Calculated properties

monoclinic RbAg(SO₄)₂ (C2/m) by r²SCAN => electron mass (along b) 0.96 m_e, electron mass (at 2° from the normal to the bc plane) 20 m_e